Simulation summary

DFT (r2SCAN) predicts that Mg at the Σ11 (113)[1-10] symmetric tilt grain boundary in bcc Mo (substituting for Mo, 3.04 solute atoms per nm²) has a shortest magnesium-molybdenum distance of 2.79 Å, a Bader charge of the Mg solute of 1.57 e and an expansion normal to the boundary relative to the clean boundary of 0.09 Å.